{"formula": "rh-In₂O₃(011̄2) surface", "xc": "r²SCAN+rVV10", "surface energy [J/m²]": 1.53}